crystal & space group & theory & crystal density [g/cm³] & mean NN distance [Å] & a [Å] & lattice parameter b [Å] & cell parameter along the c axis [Å] & mean distance d_avg of the 7 nearest atoms from the In site [Å] \\
\hline
SrNiPdInSi & Pma2 & r2SCAN & 6.760 & 2.607 & 6.133 & 10.32 & 6.143 & 2.886 \\